We ran r2SCAN meta-GGA on Ca₉Ge (P-31m, no. 162) and found that its heat of formation is -0.13 eV/atom.

When FeRuO₄ (Cmmm, no. 65) is calculated with r2SCAN meta-GGA, the heat of formation is -1.33 eV/atom.

When LaNiZn₄ (P-6m2, no. 187) is calculated with r2SCAN meta-GGA, the heat of formation is -0.35 eV/atom.

We ran r²SCAN+rVV10 on AgAuS (Pbcm) and found that its heat of formation is -0.08 eV/atom.

We ran r²SCAN+U+rVV10 on Ca₂MnSbO₆ (P-1, no. 2) and found that its heat of formation is -2.56 eV/atom.

When potassium borofluoride (F-43m, no. 216) is calculated with HSE06 hybrid DFT, the heat of formation is -3.12 eV/atom. Experiment gives KBF4 (Pnma) a formation enthalpy of -1887 kJ/mol (single crystal, 298 K, reaction calorimetry).

We ran r2SCAN meta-GGA on Ti5Ru7Sn3 (P3m1) and found that its heat of formation is -0.62 eV/atom.

When lithium metaborate (R3, no. 146) is calculated with r²SCANh, the heat of formation is -2.50 eV/atom. In the lab, LiBO2 (P21/c) shows a formation enthalpy of -246.7 kcal/mol (298 K).

When Mg5CdAs2P2 (P3m1) is calculated with r²SCAN+rVV10, the heat of formation is -0.65 eV/atom.

We ran r²SCAN+D4 on CHNCl₄ (P-1, no. 2) and found that its heat of formation is -0.18 eV/atom.

We ran r2SCAN meta-GGA on TiOsP (Ima2, no. 46) and found that its heat of formation is -0.91 eV/atom.

We ran r2SCAN meta-GGA on BeCN₂ (Pmc2₁, no. 26) and found that its heat of formation is -0.41 eV/atom.

When AlTiMoO₆ (Cmmm, no. 65) is calculated with r2SCAN meta-GGA, the heat of formation is -2.82 eV/atom.

We ran r2SCAN meta-GGA on Tb₂NiN₂ (I4/mmm, no. 139) and found that its heat of formation is -1.49 eV/atom.

We ran r2SCAN meta-GGA on MoFeSi (Pnma, no. 62) and found that its heat of formation is -0.30 eV/atom.

We ran r²SCAN+U on manganese(III) oxide hydroxide (Cmc2₁, no. 36) and found that its heat of formation is -1.66 eV/atom. Experimentally, MnO(OH) (monoclinic, P21/c) has a formation enthalpy of -577 kJ/mol (298 K).

We ran DFT (PBE) on TaPtB (Cmcm) and found that its heat of formation is -0.74 eV/atom.

When ZnMnO₂ (Pna2₁, no. 33) is calculated with PBE+U, the heat of formation is -1.85 eV/atom.

When CsCrTe2 (I-4m2) is calculated with r2SCAN meta-GGA, the heat of formation is -0.66 eV/atom.

We ran r²SCAN+rVV10 on Cs₂KScBr₆ (P2₁/c, no. 14) and found that its heat of formation is -2.05 eV/atom.

We ran DFT (PBE) on Zr₂Pt₃Ga₂ (P6₃/mmc, no. 194) and found that its heat of formation is -0.94 eV/atom.

When AlWO₄ (C2/m, no. 12) is calculated with DFT (PBE), the heat of formation is -2.45 eV/atom.

When lead tin tetrafluoride (P3₁21, no. 152) is calculated with DFT (PBE), the heat of formation is -2.28 eV/atom.

When MnFe₃O₅ (Cmcm, no. 63) is calculated with r²SCAN+U+rVV10, the heat of formation is -1.70 eV/atom.